Calculated properties

[HSE06] SrMg2Bi2 (space group I4/mmm), -2% biaxial strain in the (001) plane: strain perpendicular to the (001) plane = 0.893 %
[r²SCAN] AgCuIn2Te4 (space group I-42m), (001) plane strained biaxially by -2%: strain perpendicular to the (001) plane = 2.532 %
[r²SCAN] B2NP (space group P-4m2), -2% biaxial strain in the (001) plane: strain perpendicular to the (001) plane = 0.853 %
[r²SCAN] In2AlNAs2 (space group I-4m2), (001) plane strained biaxially by +1%: strain perpendicular to the (001) plane = -1.165 %
[r²SCAN] LaPbO2Br (space group I4mm), (001) plane strained biaxially by -1%: strain perpendicular to the (001) plane = 1.336 %
[r²SCAN] InGa2P3 (space group I-4m2), (001) plane strained biaxially by +1.5%: strain perpendicular to the (001) plane = -1.421 %
[HSE06] ZnIn2Se4 (space group P-42m), -1% biaxial strain in the (001) plane: strain perpendicular to the (001) plane = 1.064 %
[r²SCAN] SrNi2Si2 (space group I4/mmm), (001) plane strained biaxially by -1.2%: strain perpendicular to the (001) plane = 1.499 %
[r²SCAN] MgCu2HfTe4 (space group I-42m), (001) plane strained biaxially by -2%: strain perpendicular to the (001) plane = 2.529 %
[r²SCAN] Ag2HgGeTe4 (space group I-4), -1.5% biaxial strain in the (001) plane: strain perpendicular to the (001) plane = 2.109 %
[r²SCAN] Mg2La2Pd (space group I4/mmm), (001) plane strained biaxially by +1.5%: strain perpendicular to the (001) plane = -1.579 %
[r²SCAN] Ga2AlP2As (space group I-4m2), (001) plane strained biaxially by -0.75%: strain perpendicular to the (001) plane = 0.672 %
[r²SCAN] aluminum niobate (space group I-4m2), (001) plane strained biaxially by -2%: strain perpendicular to the (001) plane = 2.409 %
[r²SCAN] Co2Ni3Ag (space group P4/mmm), (001) plane strained biaxially by +0.75%: strain perpendicular to the (001) plane = -0.951 %
[HSE06] KTaAs2 (space group I-42d), (001) plane strained biaxially by +0.8%: strain perpendicular to the (001) plane = -1.293 %
[r²SCAN] LiCa2PSe (space group P4/mmm), (001) plane strained biaxially by -1.5%: strain perpendicular to the (001) plane = 0.103 %